Calculated properties

cubic diamond (carbon), nitrogen on a lattice site neighboring nitrogen on a lattice site, charge +1, spin 1/2, about D3d symmetry, nucleus: C with 4 C at 1.53 to 1.54 Å, 2.92 Å from the atom with the most spin, mean of 6 alike
functional: HSE
A(¹³C) principal value (smallest in magnitude): 0.04 MHz
middle principal component of the carbon-13 HFC tensor (ordered by magnitude): -0.16 MHz
principal ¹³C hyperfine coupling constant of largest magnitude: 1.43 MHz
core spin-polarisation contribution to the ¹³C Fermi contact term: 0.08 MHz

α-Al2O3 in R-3c, C on O's site next to Ga on Al's site, charge 0, spin 1, about C1 symmetry, nucleus: C with 1 Ga at 1.90 Å and 3 Al at 1.94 to 2.13 Å, part of the defect and with the most spin
functional: HSE
A(¹³C) principal value (smallest in magnitude): -45.3 MHz
middle principal component of the carbon-13 HFC tensor (ordered by magnitude): 55.1 MHz
principal ¹³C hyperfine coupling constant of largest magnitude: 63.3 MHz
core spin-polarisation contribution to the ¹³C Fermi contact term: -78.5 MHz

4H-carborundum, osmium incorporated on the silicon sublattice, 4H polytype, charge +2, spin 1, on the quasi-cubic site of Si, about C3v symmetry, nucleus: C with 1 Os at 1.94 Å and 3 Si at 1.94 Å, 1.94 Å from the atom with the most spin
functional: HSE
A(¹³C) principal value (smallest in magnitude): -8.14 MHz
middle principal component of the carbon-13 HFC tensor (ordered by magnitude): -8.14 MHz
principal ¹³C hyperfine coupling constant of largest magnitude: -15.4 MHz
core spin-polarisation contribution to the ¹³C Fermi contact term: -3.75 MHz

beta-Si3N4 in P63/m, C on Si's site next to Hf on Si's site, charge -3, spin 1/2, about C1 symmetry, nucleus: C with 2 N at 1.38 to 1.42 Å and 1 Si at 1.93 Å, part of the defect and with the most spin
functional: HSE
A(¹³C) principal value (smallest in magnitude): 22.9 MHz
middle principal component of the carbon-13 HFC tensor (ordered by magnitude): 23.8 MHz
principal ¹³C hyperfine coupling constant of largest magnitude: 188 MHz
core spin-polarisation contribution to the ¹³C Fermi contact term: -62.8 MHz

monoclinic gallia, iron incorporated on the gallium sublattice neighboring carbon incorporated on the oxygen sublattice, charge +3, spin 2, on the Ga site with 6 O at a mean 2.00 Å and the O site with 3 Ga at a mean 1.87 Å, about Cs symmetry, nucleus: C with 3 O at 1.29 Å and 1 Fe at 2.49 Å, part of the defect, 2.49 Å from the atom with the most spin
functional: HSE
A(¹³C) principal value (smallest in magnitude): 1.22 MHz
middle principal component of the carbon-13 HFC tensor (ordered by magnitude): -1.57 MHz
principal ¹³C hyperfine coupling constant of largest magnitude: -1.69 MHz
core spin-polarisation contribution to the ¹³C Fermi contact term: 0.32 MHz

monoclinic zirconium oxide, calcium incorporated on the zirconium sublattice neighboring carbon incorporated on the oxygen sublattice, charge -1, spin 1/2, on the O site with 3 Zr at a mean 2.09 Å, about C1 symmetry, nucleus: C with 1 O at 1.44 Å and 2 Zr at 2.15 to 2.25 Å, part of the defect and with the most spin
functional: HSE
A(¹³C) principal value (smallest in magnitude): 10.2 MHz
middle principal component of the carbon-13 HFC tensor (ordered by magnitude): 18.1 MHz
principal ¹³C hyperfine coupling constant of largest magnitude: 198 MHz
core spin-polarisation contribution to the ¹³C Fermi contact term: -70.3 MHz

wurtzite AlN in P63mc, C on N's site next to O on N's site, charge +1, spin 1/2, about C1 symmetry, nucleus: C with 4 Al at 1.91 to 2.04 Å, part of the defect and with the most spin
functional: HSE
A(¹³C) principal value (smallest in magnitude): -35.0 MHz
middle principal component of the carbon-13 HFC tensor (ordered by magnitude): -35.5 MHz
principal ¹³C hyperfine coupling constant of largest magnitude: 130 MHz
core spin-polarisation contribution to the ¹³C Fermi contact term: -61.4 MHz